Simulation summary

Calculations on H_i at the Lomer dislocation in cubic germanium (Fd-3m) (Burgers vector 1/2⟨110⟩, line along ⟨110⟩, glide plane (001), core structure: 5/7 ring, one defect per 16.1 Å of line) with r²SCAN (remark: the crystal between the cell's cores is strongly sheared) yield a nearest-neighbor distance of H at the dislocation core, charge state 0 of 1.76 angstrom, a net atomic charge of H at the dislocation core from Löwdin population analysis, charge state 0 of -0.04 e, a Hirshfeld μ(H), core site, charge state 0 of 0.02 μB, a lowest-energy site to core center distance (q = 0) of 2.4 angstrom and an excess Voronoi volume of its most stable site in the clean dislocation core, for charge state 0 of 10.9 %.